Formula & Symmetry & Theory & Calculated minimum direct energy gap [eV] \\
\hline
Hf4 Pt1 S10 & C2/m & r2SCAN+D3(BJ) & 1.540 \\